Computed values

Calculations on C4H7N3Te2 (space group P21/c) with r2SCAN+rVV10 (remark: doubtful: the cells may differ in a second way, such as a distortion that only some of them made, so their differences needn't come from the stated change) yield a cell volume per atom of 13.2 Å^3/atom.